Computed values

r2SCAN+rVV10+SOC run on HfZr3V3N7 [R3m], substitutional Sn on the vanadium site (Sn_V) (site 1 of 3), 16.7% Sn-doped finished: DOS near E_F (about ±0.4 eV) = 0.443 states/eV per atom
PBEsol run on BaPtGa(001) slab [P2_13], film thickness 6.8 Å finished: theoretical band gap = 0.00 eV
HSE06 run on Mg3Sc6O [R-3m], neutral antisite Sc on the Mg sublattice (Sc_Mg), supercell size: 40 atoms finished: DOS near E_F (about ±0.4 eV) = 0.938 states/eV per atom
r2SCAN run on Ti2V2GeSi [P4mm], substitutional Nb on the vanadium site (Nb_V), 1 out of 8 finished: substitution energy E_sub = 0.36 eV
PET-MAD-S 1.6 (machine-learned potential) run on Sn5CdTe3Se3 [P1] (remark: doubtful: the cell and its end members may not have kept one structure) finished: Sn5CdSe6–Sn5CdTe6 mixing energy (C2/m endmembers as reference) = 3.285 meV per atom
r2SCAN+rVV10 run on NiC2N2S2 [C2/m], substitutional Fe on the Ni site (Fe_Ni), 1 out of 4 finished: cell length a = 10.38 Å, cell length b = 3.594 Å, unit cell dimension c = 6.052 Å, average distance from the dopant site to its 2 nearest neighbors = 1.865 Å, change in average atomic volume = -0.570 %
LDA run on LaIrCoSi2 [I-4m2] finished: DOS near E_F (about ±0.4 eV) = 0.614 states/eV per atom
LDA run on Y4ScSe7 [Cm], neutral antisite Sc on the Y sublattice (Sc_Y) (site 2 of 4), relative to the pure elements, supercell of 36 atoms (remark: doubtful: it includes the strain energy of another functional's geometry) finished: formation energy = 0.66 eV
LDA run on HfNb6Mo2, slab model of the (001) surface, ca. 9 Å thick, in the ordered crystal's own setting finished: work function Φ = 3.33 eV
r2SCAN+rVV10 run on Ba3Sr3Ca8 [P-1], neutral missing Ba atom (V_Ba) (next to 2 Ba, 6 Ca and 4 Sr), relative to the pure elements, supercell of 28 atoms finished: formation energy = 1.08 eV
MACE-MPA-0 (machine-learned potential) run on Nb2TeS2 [Cm] (remark: doubtful: it relaxed to a cell whose proportions differ from the given one's by over 8%) finished: compression modulus = 27 GPa
r2SCAN+rVV10+SOC run on Ca2Pd3 [P4/mbm] finished: theoretical band gap = 0.00 eV